Computed values

Q: What does r²SCAN give for Mo<sub>3</sub>Mn<sub>3</sub>Sn<sub>2</sub> in Pm (remark: doubtful: it includes the strain energy of another functional's geometry)?
A: The heat of formation is 0.4 eV/atom.

Q: What does PBE give for Hf4SSe5Te2 in P3m1 (remark: doubtful: it includes the strain energy of another functional's geometry)?
A: The heat of formation is -1.3 eV/atom.